DFT results

DFT-r2SCAN gives N_O-Zn_Al in alpha-aluminium oxide a transition level above valence band (+2/0) of 0.58 eV, a transition level above valence band (0/-1) of 1.38 eV and a transition level above valence band (-1/-2) of 3.09 eV.

DFT-HSE06 predicts that the point defect H_i in ordered Sr0.25Ca0.75HfO3 [No. 6] has a transition level above valence band (+1/-1) of 4.45 eV and a transition level below conduction band (+1/-1) of 1.61 eV.